First-principles data

Compound & System & Functional & Remark & Result \\
\hline
anatase cell of 16 TiO$_{2}$ units in which zinc replaces 1 of the titanium atoms and fluorine replaces 2 of the oxygen atoms & lowest-energy config. found, stress = 0, SG P$\bar{4}$m2, ideal anatase axes, a ≤ b & PBEsol on r2SCAN+rVV10 geometries & not checked against measurements & a-axis Born effective charge averaged over the O atoms -3.07 e; avg. O Born effective charge (BEC, bb component) -3.07 e; average Born effective charge of O along the c axis -2.85 e; a-axis Born effective charge averaged over the F atoms -2.18 e; avg. F Born effective charge (BEC, bb component) -2.18 e; average Born effective charge of F along the c axis -1.10 e \\
halite-structure MgO with 1 B on the Mg sublattice and 1 N on the O sublattice, 16 formula units per cell & zero-stress geometry with Cm symmetry, lowest-energy atomic arrangement found, axes chosen so that a$_{pc}$ ≤ b$_{pc}$ ≤ c$_{pc}$ & PBEsol on r2SCAN+rVV10 geometries & not checked against measurements & a-axis Born effective charge averaged over the O atoms -1.95 e; avg. O Born effective charge (BEC, bb component) -1.97 e; average Born effective charge of O along the c axis -1.97 e; a-axis Born effective charge averaged over the N atoms -2.57 e; avg. N Born effective charge (BEC, bb component) -1.99 e; average Born effective charge of N along the c axis -1.99 e \\
Zn-doped rock-salt CaO (8 Zn replacing Ca in 16 formula units) & one SQS supercell relaxed to zero stress, P1 symmetry, pseudocubic a ≤ b ≤ c & PBEsol on r2SCAN+rVV10 geometries & not checked against measurements & a-axis Born effective charge averaged over the O atoms -2.35 e; avg. O Born effective charge (BEC, bb component) -2.32 e; average Born effective charge of O along the c axis -2.31 e \\
Ba-site co-substituted BaTiO$_{3}$ perovskite (1 Bi + 1 Na, 8-f.u. cell) & zero-stress geometry with Cm symmetry, lowest-energy atomic arrangement found, axes chosen so that a$_{pc}$ ≤ b$_{pc}$ ≤ c$_{pc}$ & PBEsol on r2SCAN+rVV10 geometries & not checked against measurements; functionals give different space groups & a-axis Born effective charge averaged over the O atoms -3.13 e; avg. O Born effective charge (BEC, bb component) -3.13 e; average Born effective charge of O along the c axis -2.67 e \\